Computed values

* α-quartz silica (space group P3_221), (C(Si)–O(i)) defect complex, charge -1, spin 1/2, about C1 symmetry, nucleus: Si with 5 O at 1.64 to 1.84 Å, 1.64 Å from the atom with the most spin: r2SCAN on HSE06 geometries (remark: this charge is never the stable one; the isotropic part lacks core polarization) isotropic ²⁹Si hyperfine coupling a 45.8 MHz, axial ²⁹Si hyperfine coupling b (A∥ = a + 2b) -0.90 MHz
* silicon, (C(i)–F(i)) defect complex, charge 0, spin 1/2, about Cs symmetry, nucleus: Si with 1 C at 1.87 Å and 3 Si at 2.32 to 2.47 Å, 1.87 Å from the atom with the most spin: r2SCAN on HSE06 geometries (remark: sensitive to the k-mesh; the isotropic part lacks core polarization) isotropic ²⁹Si hyperfine coupling a 28.2 MHz, axial ²⁹Si hyperfine coupling b (A∥ = a + 2b) 0.69 MHz
* beta-silicon nitride, Si(i) center, charge +3, spin 1/2, about Cs symmetry, nucleus: Si with 4 N at 1.64 to 1.81 Å and 2 Si at 2.44 to 2.46 Å, part of the defect, 2.46 Å from the atom with the most spin: r2SCAN on HSE06 geometries (remark: the isotropic part lacks core polarization) isotropic ²⁹Si hyperfine coupling a -4.66 MHz, axial ²⁹Si hyperfine coupling b (A∥ = a + 2b) 0.21 MHz
* Si2N2O (space group Cmc21), N on O's site next to a vacancy of O, charge 0, spin 1/2, about Cs symmetry, nucleus: Si with 4 N at 1.69 to 1.73 Å, 1.69 Å from the atom with the most spin, mean of 2 alike: DD-PBE0 on HSE06 geometries (remark: the isotropic part lacks core polarization) isotropic ²⁹Si hyperfine coupling a 33.7 MHz, axial ²⁹Si hyperfine coupling b (A∥ = a + 2b) -1.09 MHz
* 4H-silicon carbide, (O(C)–V(C)) defect complex, 4H polytype, charge +1, spin 1/2, on the hexagonal site of C and the quasi-cubic site of C, about Cs symmetry, nucleus: Si with 4 C at 1.88 to 1.93 Å, 3.12 Å from the atom with the most spin, mean of 2 alike: DD-PBE0 on HSE06 geometries (remark: rough, as it's sensitive to the k-mesh; the isotropic part lacks core polarization) isotropic ²⁹Si hyperfine coupling a -6.68 MHz, axial ²⁹Si hyperfine coupling b (A∥ = a + 2b) -1.04 MHz